Compound	Symmetry	Theory	Photon energy hν at the 1 per micron onset of direct absorption [eV]	Calculated optical absorption onset relative to E_g [eV]	Photon energy hν at the 10 per micron onset of direct absorption [eV]	Absorption coefficient at 589 nm from direct transitions [per μm]	Ideal solar cell efficiency η (thickness L = 0.5 μm, direct absorption) [%]
C2H13NO12Se2U	P-1	r²SCAN+rVV10 shifted to the HSE06 gap	4.76	0.02	5.20	0.00	0.0